hydroxylated (-111) face of monoclinic-phase HfO2 bearing 2.3 terminal and 2.3 bridging OH groups per square nanometer, surface O atom (bonded to H and 2 Hf; donating an H bond to O; 0.6 Å below the surface's top heavy atom; one of 3 alike) by PBEsol ΔSCF on r2SCAN+rVV10 geometries (remark: its lab check passed, but had no case like this) → O 1s core-electron binding energy (CEBE) relative to vacuum after calibration to a single measured line 536.25 eV, O 1s CLS relative to the substrate component 0.90 eV
hydroxylated α-Al2O3(0001), with 15.3 bridging OH per nm², surface O atom (bonded to H and 2 Al, and to Zn of the adsorbate; donating 2 H bonds to O; level with the adsorbate-free surface's top heavy atom; one of 2 alike) beside the adsorbed product of the step O-H* + ZnEt2 → O-ZnEt* + C2H6, coverage 0.73 per nm² by r2SCAN ΔSCF on r2SCAN+rVV10 geometries (remark: its lab check passed, but had no case like this; the product may have lower forms) → O 1s XPS peak position on a binding-energy scale zeroed at the adsorbate-free surface's vacuum level and calibrated with one measured line 535.44 eV, O 1s CLS relative to the substrate component 1.20 eV, O 1s XPS shift due to initial-state effects, measured from the substrate's own peak 0.65 eV, O 1s final-state shift vs. the substrate line 0.55 eV
OH-terminated amorphous SiO2 (4.1 OH nm⁻²), O atom (in C7H9O2Si; bonded to H and Si; accepting an H bond from O) of the adsorbed product of the step O-SiPh(OMe)2* + H2O → O-SiPh(OH)(OMe)* + MeOH (earlier: SiPh(OMe)3 binds at O-H and loses OMe as MeOH), θ = 0.69 nm⁻² by r2SCAN ΔSCF on r2SCAN+rVV10 geometries (remark: its lab check passed, but had no case like this; one small patch, and a learned potential made the glass; the surface is metastable, as it has a lower form; the product may have lower forms) → O 1s XPS peak position on a binding-energy scale zeroed at the adsorbate-free surface's vacuum level and calibrated with one measured line 539.10 eV, O 1s CLS relative to the substrate component 0.89 eV, O 1s XPS shift due to initial-state effects, measured from the substrate's own peak 0.35 eV, O 1s final-state shift vs. the substrate line 0.54 eV
pristine Mo(110), O atom (bonded to C and Si, and to Mo of the surface) of intact adsorbed SiMe3(OMe), θ = 0.89 nm⁻² by PBEsol ΔSCF on r2SCAN+rVV10 geometries (remark: its lab check passed, but had no case like this) → O 1s binding energy (referenced to the Fermi level, calibrated to one measured line) 533.06 eV
bare amorphous InGaZnO4, O atom (bonded to C, and to Zn of the surface) of intact adsorbed HCOOH, coverage 0.86 per nm² by HSE06 ΔSCF on r2SCAN+rVV10 geometries (remark: its lab check passed, but had no case like this; one small patch, and a learned potential made the glass; at best metastable, as a reacted form is lower; less sure, as electrons probably drifted into a level that the hole pulls down) → O 1s XPS peak position on a binding-energy scale zeroed at the adsorbate-free surface's vacuum level and calibrated with one measured line 539.01 eV, O 1s CLS relative to the substrate component 2.96 eV
pristine Ru(0001), O atom (bonded to H and C, and to Ru of the surface) of intact adsorbed CF3COOH, θ = 0.99 nm⁻² by RPBE ΔSCF on r2SCAN+rVV10 geometries (remark: its lab check passed, but had no case like this) → O 1s binding energy (referenced to the Fermi level, calibrated to one measured line) 532.50 eV
MIM structure with a monoclinic HfO2(010) dielectric, TiN(001) electrodes and 3.7 × 10¹⁴ cm⁻² of excess O, O atom (bonded to 1 Al at 1.84 Å and 2 Hf at 2.02 to 2.15 Å; bonded to the added Al; 4.1 Å into the monoclinic HfO2(010) from the electrode's outer plane) at Al on Hf's site (3.3 Å into the monoclinic HfO2(010) from the electrode's outer plane) in a stack by PBEsol ΔSCF on r2SCAN geometries (remark: atoms' shifts narrowly missed their lab check; one small model of the interface; the oxide's binding energies are probably too high) → O 1s binding energy relative to the Fermi level, calibrated to one measured line 530.58 eV
o-phase Hf0.5Zr0.5O2 with W(001) top and bottom electrodes and 6.0 added O per nm², O atom (bonded to 1 W at 2.05 Å and 2 Zr at 2.14 to 2.19 Å; 2.6 Å from the defect's centre; 2.0 Å into the orthorhombic Hf0.5Zr0.5O2 from the electrode's outer plane that the polarization points towards) at H on O's site (1.1 Å outside the electrode's outer plane that the polarization points towards) in a stack by r2SCAN ΔSCF (remark: atoms' shifts narrowly missed their lab check; one small model of the interface; the stack has a lower, rebuilt form; includes a wider rearrangement of the stack; the oxide's binding energies are probably too high) → O 1s binding energy relative to the Fermi level, calibrated to one measured line 530.41 eV